According to GGA-PBEsol, CsNaMnF6 in F-43m has a density ρ of 3.546 g/cm^3, an average nearest-neighbor distance of 2.082 angstrom, a lattice parameter a of 8.474 angstrom and a mean Na-site bond distance (CN = 12) of 3.011 angstrom.
At the GGA-PBEsol level, Al2B4N3P3 in Cm, no. 8 shows a density ρ of 3.083 g/cm^3, an average nearest-neighbor distance of 1.759 angstrom, a lattice parameter a of 11.45 angstrom, a unit-cell edge length b of 3.011 angstrom, a c-axis lattice parameter of 7.541 angstrom and a conventional unit cell angle β of 105.9 °.
According to GGA-PBE, Ag2FCl in R-3m, no. 166 has a density ρ of 6.074 g/cm^3, an average nearest-neighbor distance of 2.601 angstrom, a lattice parameter a of 3.882 angstrom, a c-axis lattice parameter of 16.98 angstrom and a mean Cl-site bond distance (CN = 6) of 2.768 angstrom.
At the GGA-PBEsol level, CaNiCl5 in C2/c, no. 15 shows a density ρ of 2.950 g/cm^3, an average nearest-neighbor distance of 2.307 angstrom, a lattice parameter a of 10.39 angstrom, a unit-cell edge length b of 6.939 angstrom, a c-axis lattice parameter of 9.466 angstrom and a conventional unit cell angle β of 114.4 °.
According to GGA-PBEsol, LiRuIn2 in Fm-3m, no. 225 (under biaxial strain of +3% in the (110) plane) has a density ρ of 8.139 g/cm^3, an average nearest-neighbor distance of 2.768 angstrom, a shortest Li–neighbor distance in the first coordination shell of 2.764 angstrom, a longest center-to-vertex distance in the Li coordination polyhedron of 2.874 angstrom and an ε⊥ (normal to the (110) plane) of -2.131 %.
According to GGA-PBEsol, gamma-trisilicon tetranitride (under biaxial strain of +0.5% in the (001) plane) has a density ρ of 3.993 g/cm^3, an average nearest-neighbor distance of 1.807 angstrom, a shortest Si–neighbor distance in the first coordination shell of 1.780 angstrom, a longest center-to-vertex distance in the Si coordination polyhedron of 1.887 angstrom and an ε⊥ (normal to the (001) plane) of -0.356 %. In experiments on unstrained Si3N4 (γ, Fd-3m), the density is 3.93 g/cm³ (powder, X-ray density, X-ray diffraction).
According to GGA-PBE, TaTi3N4 in P-3m1, no. 164 has a density ρ of 7.768 g/cm^3, an average nearest-neighbor distance of 2.163 angstrom, a lattice parameter a of 2.933 angstrom, a c-axis lattice parameter of 10.92 angstrom and a mean Ti-site bond distance (CN = 6) of 2.161 angstrom.
At the r²SCAN level, Ga5P2As2Sb in Imm2, no. 44 shows a density ρ of 4.958 g/cm^3, an average nearest-neighbor distance of 2.440 angstrom, a lattice parameter a of 4.015 angstrom, a unit-cell edge length b of 4.016 angstrom, a c-axis lattice parameter of 28.34 angstrom and a mean Ga-site bond distance (CN = 4) of 2.459 angstrom.